Computed values

hexagonal NdCsO2 (P63/mmc, #194) by r2SCAN+rVV10 -> bulk modulus 80 GPa